DFT results

Formula & Space group & System & Functional & Remark & Result \\
\hline
gold lead phosphide (Au$_{2}$PbP$_{2}$) & Cmcm, orthorhombic & $\mathrm{V_{P}}^{0}$, supercell of 30 atoms & GGA-PBE & - & average outward relaxation of the first-neighbor shell around the defect 0.076 angstrom; largest displacement of a host atom 1.953 angstrom \\
sodium palladium carbide (Na$_{2}$PdC$_{2}$) & P-3m1, trigonal & - & r²SCAN & - & V/N 17.8 Å³/atom \\
dihafnium sulfide (10-10) surface & P6$_{3}$/mmc, hexagonal & film 5.8 angstroms in thickness & GGA-PBEsol & - & surface energy per unit area 2.22 J/m^2 \\
alpha-platinum dioxide & P-3m1, trigonal & 2D sheet, 4 monolayers & LDA & - & cleaving energy 0.21 J/m^2 \\
strontium ruthenium iron oxide (Sr$_{2}$RuFeO$_{6}$) & Fm-3m, cubic & - & GGA-PBE & not the ground state & spin polarization P close to the Fermi level 32.89 %; maximum atom-resolved spin moment 3.444 μ_B \\
K$_{3}$Cl$_{2}$Br (001) surface & Immm, orthorhombic & film 13.8 angstroms in thickness & PBE+D3 & - & electron affinity (EA) 1.45 eV \\
TiV3O8 & Cm & - & GGA-PBE & - & magnetic moment per atom 0.25 μ_B/atom \\
TaGeSi & P3$_{2}$12, trigonal & $\mathrm{Al_{Si}}$, 16.7% Al doping & GGA-PBEsol & - & mean density of states in a window of roughly ±0.4 eV centred on E$_{F}$ 0.299 states/eV per atom \\
InGaSbAs & P3m1, trigonal & $\mathrm{Se_{Sb}}$, 25% Se doping & r²SCAN & - & mean density of states in a window of roughly ±0.4 eV centred on E$_{F}$ 0.191 states/eV per atom \\
Pt-Au compound Pt$_{3}$Au & C2/c, monoclinic & (001) slab, film 9.1 angstroms in thickness & PET-OMAD-S (machine-learned potential) & - & surface energy per unit area 1.47 J/m^2 \\
titanium molybdenum telluride (TiMoTe$_{4}$) & P-6m2, hexagonal & - & vdW-DF-C09 & doubtful: it includes the strain energy of another functional's geometry & formation energy per atom -0.39 eV per atom \\
Li$_{2}$Zn$_{2}$PAs (11-20) surface & R3m, rhombohedral & film 6.2 angstroms in thickness & GGA-PBE & - & surface energy per unit area 0.54 J/m^2 \\